PtCoZr4 (P4/mcc), (110) surface plane, 9.1 Å thick; r2SCAN; work function φ 3.3 eV
CoSrGe2O6 (C2/c); HSE06; atomic volume 13 Å^3/atom
Sr7H12Cl2 (P-6), Na substituting for Sr (3-fold site), 1 in 14; r2SCAN; net spin magnetisation per cell 0.997 Bohr magnetons; maximum local spin moment 0.026 Bohr magnetons
CuMg4O5 (I4/mmm); HSE06; maximum local spin moment 0.782 Bohr magnetons
IrRu5W2 (I4/mmm), neutral ruthenium vacancy (VRu) (next to 8 Ru and 4 W), periodic cell with 32 atoms; PBEsol; D(E) averaged from about 0.4 eV below to about 0.4 eV above E_F 0.809 states/eV per atom
KCs4H5 (R-3m), (11-20) surface plane, 4.3 Å thick; r2SCAN; calculated bandgap energy 2.9 eV
Ga2PdPtZr2 (P-6m2), (11-20) surface plane, 4.5 Å thick; r2SCAN+SOC; D(E) averaged from about 0.2 eV below to about 0.2 eV above E_F 0.950 states/eV per atom
BiYSe (P4/nmm), (100) surface plane, 8.4 Å thick; AM05 (remark: doubtful: it includes the strain energy of another functional's geometry); surface energy γ 0.4 J/m²
Hf3Cu (P4/mmm), (110) surface, 8.8 Å film; HSE06; work function φ 4.0 eV
Au6Cu7 (R-3m), (10-11) surface, 12.6 Å film; BEEF-vdW (remark: doubtful); D(E) averaged from about 0.2 eV below to about 0.2 eV above E_F 0.325 states/eV per atom
Hg3SnSe4 (I-42m), indium-on-mercury substitution (InHg) (site 2 of 2), 1 in every 12 substituted; HSE06; ΔE_sub 0.0 eV
YLuO4 (Cm); PBEsol; G_Hill 67.88 GPa; aggregate Young's modulus Y (VRH) 178.9 GPa; Poisson's ratio ν_H in the Hill approximation 0.318; longitudinal sound velocity v_l (polycrystalline) 5.869 km s⁻¹; speed of sound (shear waves, polycrystal) 3.033 km s⁻¹
Cr3Mo5N8 (Pmm2), neutral boron interstitial defect (B_i), periodic cell with 32 atoms; PBEsol; D(E) averaged from about 0.4 eV below to about 0.4 eV above E_F 0.505 states/eV per atom; spin polarization near the Fermi level -0.62 %; net spin magnetisation per cell 0.409 Bohr magnetons; maximum local spin moment 0.498 Bohr magnetons
AsP5, neutral P-on-As antisite in a sheet, 30-atom cell; BEEF-vdW (remark: doubtful); IP 5.5 eV
In2S3 (Pbam), sheet, 1 layer; HISS; CBM depth below vacuum 4.1 eV
Co3V (Pm-3m), palladium-on-vanadium substitution (Pd_V), 1 in every 8 substituted; r2SCAN; D(E) averaged from about 0.4 eV below to about 0.4 eV above E_F 1.058 states/eV per atom